crystal & space group & system & functional & remark & result \\
\hline
2H-MoS$_2$ & P6$_3$/mmc & vacancy–tantalum complex (VS–TaMo), 2H polytype, at the measured lattice, charge -1, atom: Ta with 5 S at 2.41 to 2.43 Å and 2 Mo at 3.08 Å, part of the defect & r2SCAN ΔSCF & such values missed their lab check, which had only other elements; the frozen core may make Ta's shifts 10 to 20% too large & core-level Ta 4f binding-energy shift (relative to Ta on Mo's site at charge -1) 0.06 eV; initial-state part of the Ta 4f shift (relative to Ta on Mo's site at charge -1) 0.12 eV; final-state (screening) part of the Ta 4f shift (relative to Ta on Mo's site at charge -1) -0.06 eV \\
HfZrO4 & Pc & Ta on Hf's site next to a vacancy of Hf, polar orthorhombic phase, Hf and Zr in alternate (001) planes, charge -3, atom: Ta with 7 O at 1.97 to 2.19 Å, part of the defect & r2SCAN ΔSCF & such values missed their lab check, which had only other elements; the frozen core may make Ta's shifts 10 to 20% too large & core-level Ta 4f binding-energy shift (relative to Ta on Hf's site at charge +1) -0.81 eV; initial-state part of the Ta 4f shift (relative to Ta on Hf's site at charge +1) -0.81 eV; final-state (screening) part of the Ta 4f shift (relative to Ta on Hf's site at charge +1) 0.00 eV \\